crystal, space group, case, method, result
monoclinic La4N2S3, No. 12, free holes, HSE06 + spin-orbit coupling, thermoelectric power at 900 K and a carrier density of 1e+18 cm⁻³ 745 uV/K; thermoelectric power at 900 K and a carrier density of 1e+19 cm⁻³ 547 uV/K; thermoelectric power at 900 K and a carrier density of 1e+20 cm⁻³ 351 uV/K; thermoelectric power at 900 K and a carrier density of 1e+21 cm⁻³ 171 uV/K
orthorhombic indium monoselenide, No. 58, at T = 600 K, r2SCAN+rVV10, third-order force as a percentage of the second-order force for classical thermal displacements 28; percent of heat-carrying phonon scattering due to four-phonon processes 14; off-diagonal contribution to lattice thermal conductivity in percent 6